Simulation summary

Within optB86b-vdW, Pb_Pt in trigonal Pt2Al3 [#164] (1 in 18) is found to have a density of states within about 0.4 eV of the Fermi level of 0.180 states/eV per atom. Within SG4, Zn substituting for Ga in LaPt4CuGa2 [R-3m] (25% Zn) is found to have a density of states within about 0.4 eV of the Fermi level of 0.435 states/eV per atom. Within PBEsol, orthorhombic BaSrIr2 [#26] is found to have a density of states within about 0.4 eV of the Fermi level of 0.557 states/eV per atom and an energy of mixing from BaIr and SrIr in the Pnma structure of 5.766 meV/atom. Within optPBE-vdW, cubic Nb4Ru8Li3In [#221] is found to have a density of states within about 0.4 eV of the Fermi level of 0.833 states/eV per atom and an energy of mixing from NbRu2Li and NbRu2In in the Fm-3m structure of 28.09 meV/atom.